1. YCo2B2C in I4/mmm: r2SCAN meta-GGA V_zz(Y) 6.77 ×10²¹ V/m², quadrupole asymmetry parameter for yttrium 0.00, V_zz(Co) 4.49 ×10²¹ V/m², quadrupole asymmetry parameter for cobalt 0.00, abs(C_Q) for Co 45.6 MHz, highest Co NQR frequency 9.77 MHz
2. GePdTe₄ in Cmc2₁, No. 36: r²SCAN+rVV10 V_zz(Pd) 2.34 ×10²¹ V/m², quadrupole asymmetry parameter for palladium 0.48, abs(C_Q) for Pd 37.3 MHz, highest Pd NQR frequency 10.8 MHz, V_zz(Ge) -10.2 ×10²¹ V/m², quadrupole asymmetry parameter for germanium 0.30
3. BBaF₁₀V in Pnma, No. 62: r2SCAN meta-GGA V_zz(Ba) 4.34 ×10²¹ V/m², quadrupole asymmetry parameter for barium 0.36, abs(C_Q) for Ba 24.8 MHz, highest Ba NQR frequency 12.6 MHz, V_zz(V) -1.75 ×10²¹ V/m², quadrupole asymmetry parameter for vanadium 0.08
4. MnRb₂S₄Sn in I4̄, No. 82: r²SCAN+rVV10 V_zz(Mn) 5.85 ×10²¹ V/m², quadrupole asymmetry parameter for manganese 0.00, abs(C_Q) for Mn 46.7 MHz, highest Mn NQR frequency 14.0 MHz, V_zz(Sn) 6.08 ×10²¹ V/m², quadrupole asymmetry parameter for tin 0.00
5. B₅Ir₃W₂ in Imm2, No. 44: r2SCAN meta-GGA V_zz(W) 14.2 ×10²¹ V/m², quadrupole asymmetry parameter for tungsten 0.70
6. Cs₂N₂Tb₆Te₇ in C2/m, No. 12: r²SCAN+rVV10 V_zz(Cs) 6.77 ×10²¹ V/m², quadrupole asymmetry parameter for cesium 0.29, abs(C_Q) for Cs 0.561 MHz, highest Cs NQR frequency 0.119 MHz, V_zz(N) 1.66 ×10²¹ V/m², quadrupole asymmetry parameter for nitrogen 0.86
7. La2Rh6B in Fm-3m: r2SCAN meta-GGA V_zz(La) 0.00 ×10²¹ V/m², V_zz(Rh) -5.75 ×10²¹ V/m², quadrupole asymmetry parameter for rhodium 0.00, V_zz(B) 0.00 ×10²¹ V/m²
8. Ag₉Sc₃Zn₂ in Immm, No. 71: r2SCAN meta-GGA V_zz(Zn) 1.43 ×10²¹ V/m², quadrupole asymmetry parameter for zinc 0.31, abs(C_Q) for Zn 4.23 MHz, highest Zn NQR frequency 1.25 MHz
9. GaPt₃Zn₂ in Cmmm, No. 65: r2SCAN meta-GGA V_zz(Ga) -3.58 ×10²¹ V/m², quadrupole asymmetry parameter for gallium 0.45, abs(C_Q) for Ga 14.8 MHz, highest Ga NQR frequency 7.64 MHz
10. AlGaSc in P6̄m2, No. 187: r2SCAN meta-GGA V_zz(Sc) -2.57 ×10²¹ V/m², quadrupole asymmetry parameter for scandium 0.00, abs(C_Q) for Sc 13.7 MHz, highest Sc NQR frequency 2.93 MHz, V_zz(Ga) 6.73 ×10²¹ V/m², quadrupole asymmetry parameter for gallium 0.00
11. CoRh₄SnZn₂ in P4/mmm, No. 123: r2SCAN meta-GGA V_zz(Co) -13.1 ×10²¹ V/m², quadrupole asymmetry parameter for cobalt 0.00, abs(C_Q) for Co 133 MHz, highest Co NQR frequency 28.4 MHz, V_zz(Rh) 1.00 ×10²¹ V/m², quadrupole asymmetry parameter for rhodium 0.22
12. rubidium magnesium phosphate in Pna2₁, No. 33: r2SCAN meta-GGA V_zz(Rb) 4.06 ×10²¹ V/m², quadrupole asymmetry parameter for rubidium 0.45, abs(C_Q) for Rb 13.1 MHz, highest Rb NQR frequency 6.76 MHz, V_zz(Mg) 0.37 ×10²¹ V/m², quadrupole asymmetry parameter for magnesium 0.51
13. HfPu₃Te₈Tl₃ in R3̄m, No. 166: r²SCAN+rVV10 V_zz(Tl) -3.95 ×10²¹ V/m², quadrupole asymmetry parameter for thallium 0.46, V_zz(Hf) -3.04 ×10²¹ V/m², quadrupole asymmetry parameter for hafnium 0.00, abs(C_Q) for Hf 248 MHz, highest Hf NQR frequency 53.1 MHz
14. Er₃Fe₅O₁₂ garnet: r²SCAN+U V_zz(O) 2.89 ×10²¹ V/m², quadrupole asymmetry parameter for oxygen 0.75, abs(C_Q) for O 1.79 MHz, highest O NQR frequency 0.494 MHz
15. ClCs₆F₃H₂ in C2/m, No. 12: r²SCAN+rVV10 V_zz(H) 0.02 ×10²¹ V/m², quadrupole asymmetry parameter for hydrogen 0.36, abs(C_Q) for H 0.0014 MHz, highest H NQR frequency 0.0012 MHz, V_zz(Cl) 0.28 ×10²¹ V/m², quadrupole asymmetry parameter for chlorine 0.98
16. K₂SnTe₆Th₂ in C2/m, No. 12: r²SCAN+rVV10 V_zz(K) -0.64 ×10²¹ V/m², quadrupole asymmetry parameter for potassium 0.32, abs(C_Q) for K 0.939 MHz, highest K NQR frequency 0.477 MHz, V_zz(Th) 4.64 ×10²¹ V/m², quadrupole asymmetry parameter for thorium 0.13